crystal & case & method & remark & log10(R_W(110)/R_SiO₂) for uptake at 150 °C & log10(R_W(110)/R_SiO₂) for uptake at 250 °C \\
\hline
clean W(110) surface versus an a-SiO₂ surface with 4.1 OH groups per nm² & initial uptake of HfCl4 after the inhibitor benzotriazole (100 Pa; a full layer wherever it stays), gas-phase precursor at a pressure of 10 Pa & transition-state theory on r²SCAN+rVV10 (no better than guessing on published processes) & this method missed its lab check on sticking probabilities; first steps on ideal surfaces, not a film's selectivity; one patch of a glass that a learned potential made; the slab has a lower form; this approach missed its lab check on selectivity; uptake on SiO2 may be too low; uptake on W(110) may be too high & 0.0 & 1.4 \\